beta-Ga2O3 [C2/m], H_i-Hf_Ga complex, 0 charge state, 6-fold coordinated Ga site, Cs symmetry by r²SCAN → average distance between the defect H and its 2 neighbouring Ga atoms in a supercell of 80 lattice sites sampled at a single k-point 1.826 Å, total spin magnetic moment 0 Bohr magnetons
a-InGaZnO4 (cooling rate 3 K/ps), O atom (bonded to 3 Ga; 3.80 Å from the defect) at interstitial H (charge +1; as a hydroxyl; nearest metals Ga at 2.4 Å, In at 2.6 Å, Zn at 2.7 Å, Zn at 2.7 Å and Ga at 2.9 Å) by r²SCAN (remark: such values missed their lab check; a learned potential made the glass) → C_Q(¹⁷O) 4.73 MHz, ηQ 0.29
gas-phase dissociation Si(NMe2)2(OMe) → Si(NMe2)2 + OCH3 by PBE0-D3(BJ)//ωB97X-D3(BJ) (remark: not checked against measurements) → BDE(0 K) 2.86 eV
bond scission of adsorbed IrF4 that gives IrF3* and F* on iridium (111) by rev-vdW-DF2 (remark: this method puts whole depositions too far uphill) → reaction energy with each species adsorbed separately -0.56 eV
t-phase (P42/nmc) Hf0.5Zr0.5O2 with an uncompensated O-vacancy concentration of 1.56% of O sites, in-plane cell vectors of the polar phase's (111) plane scaled by 0% biaxial strain, own orientation of lowest energy, one special quasi-random Hf16Zr16O63 cell by r²SCAN+rVV10 → cell volume normalized per cation site 33.22 Å³, half the trace of the in-plane stress tensor (tensile positive) -0.1 GPa
amorphous In-Ga-Zn oxide (In:Ga:Zn = 2:1:1), Zn atom (neighbours O at 1.91, 1.91 and 1.98 Å; H at 1.74 Å; nearest metal Zn at 3.03 Å; 1.74 Å from the defect) at an O vacancy holding one H (charge +1; as H on metal; the missing O was bonded to 3 In and 1 Zn; nearest metals Zn at 1.9 Å, In at 2.1 Å, In at 2.5 Å, In at 2.6 Å and Zn at 3.5 Å) by LAK on r²SCAN geometries (remark: such values missed their lab check; a learned potential made the glass) → ⁶⁷Zn quadrupole coupling constant (C_Q) -18.1 MHz, ηQ 0.87
the reaction cyclo[C(C(C)(CH))CHCHC(CH2)CHCH]* + O* → cyclo[C(C(C)2)CHCHC(CH2)CHCH]* + OH* on Ru(0001) by r²SCAN+rVV10//rev-vdW-DF2 (remark: not checked against measurements) → reaction energy with each species adsorbed separately 0.66 eV
Al$_3$Zr (zirconium trialuminide) [I4/mmm], Cl dopant on an Al site, the 4c Al site, D023 structure by RPBE + defect scattering theory (remark: not checked against measurements) → isotropic average of the dilute-limit defect resistivity per at.% 34.2 μΩ cm per at.%
the gas-phase reaction MoH2Cp2 + Si(NH2)3 → MoHCp2 + SiH(NH2)3, second reactant: a molecular model of a K centre, which is a threefold Si with an unpaired electron; surface modeled: silicon nitride by PW6B95-D3(BJ)//ωB97X-D3(BJ) (remark: not checked against measurements) → enthalpy of reaction at 298 K -113.2 kJ/mol
InAs [F-43m], extrinsic Frank partial, (111) stacking fault bounded by 1/3⟨111⟩ partials running along ⟨110⟩, minimum-energy core found, arrayed dipoles with a core-to-core spacing of 22 Å by r²SCAN (remark: not checked against measurements; the cell has little or no gap, so it may not be converged) → average dislocation core energy of the As-core and In-core dislocations, core cutoff radius b 0.615 eV/Å, total energy per unit length of dislocation line, E_core + Eel + ESF, As/In core average 0.780 eV/Å
Ga vacancy near the interface of Al2O3 on GaN(0001), depth 4.2 Å in GaN, interface 2 = N-polar (000-1) GaN meeting Al2O3, 4 N nearest neighbours by HSE06 (remark: one site in one model; this method missed its lab check) → Fermi contact coupling of 14N at the atom carrying the most spin, charge state 0 12.1 MHz
SiI2CH3* → SiICH3* + I* on the Si-terminated TaSi2(10-12) surface by harmonic transition-state theory on r²SCAN+rVV10//rev-vdW-DF2 (remark: the same calculation in rev-vdW-DF2 missed its lab check on barriers; the surface itself rearranges) → log10 of the site-normalized backward rate constant in s⁻¹ at unit coverages, 300 °C 7.9
amorphous In-Zn oxide (In:Zn = 1:3), O atom (bonded to 4 Zn; 3.26 Å from the defect) (the lower in coupling of 2 such) at an O vacancy holding one H (charge -1; as H on metal; the missing O was bonded to 1 In and 3 Zn; nearest metals Zn at 1.5 Å, Zn at 2.0 Å, Zn at 2.1 Å, In at 2.1 Å and In at 3.5 Å) by r²SCAN (remark: such values missed their lab check; a learned potential made the glass; it may ionize in a larger cell; metals trap two of the electrons, and in HSE06 such forms are almost never as stable as charge +1) → C_Q(¹⁷O) -1.80 MHz, ηQ 0.77
180° domain wall on (100) in ferroelectric orthorhombic Pca2_1 HfO2 with Al substituted for Hf at the wall, no sign change of the tetragonal X2⁻ mode, polar layers in register, net charge -1, defect at fractional position (0, 0, 0) of the nonpolar parent, wall area 51 Å² per defect, wall migration by the shift-inside path (O stays in its cation tetrahedron) by r²SCAN on r²SCAN+rVV10 geometries (remark: not checked against measurements; depends on the cell's width) → barrier to domain-wall motion in the defect-free reference, same wall area 0.321 eV
otherwise H-saturated Ge(001)-2×1 with in-plane strain ε∥ = +1.5%, reaction Cl* + H* → HCl(g) (recombinative desorption) at neighbouring atoms of two dimers in one row (Ge-Cl and Ge-H), 2.64 nm² supercell by RPBE//r²SCAN+rVV10 (remark: not checked against measurements) → reaction energy to the separated products 1.66 eV
180° domain wall on (010) in ferroelectric orthorhombic Pca2_1 Hf0.5Zr0.5O2 with F substituted for O at the wall, with the tetragonal pattern reversed and the polar layers in register, which is locally Pbca, cations ordered in planes that alternate along c, charge +1, defect at (0.25, 0.75, 0.25) of the non-polar parent's cell, 3-fold O site, one defect per 53 Å² of wall by r²SCAN+rVV10 (remark: not checked against measurements; uncorrected for its images' field, which can attract the wall) → binding energy of the defect to the domain wall, positive for attraction 0.004 eV, energy difference between the two domains (absolute value) 0.000 eV